Calculated properties

Calculations on (SiO2)0.599(Al2O3)0.198(CaO)0.204 glass with r2SCAN (remark: a learned potential made the glass) yield a static relative permittivity εr of 6.418. With r2SCAN, we obtain for amorphous Si50Al34P16 oxide (remark: a learned potential made the glass) a static relative permittivity εr of 4.779. Calculations on (Ta2O5)0.438(TiO2)0.462(Al2O3)0.062(La2O3)0.038 glass with r2SCAN (remark: a learned potential made the glass) yield a static relative permittivity εr of 19.900. Calculations on Ge17As13Te27Se43 glass with r2SCAN (remark: a learned potential made the glass) yield a static relative permittivity εr of 13.177.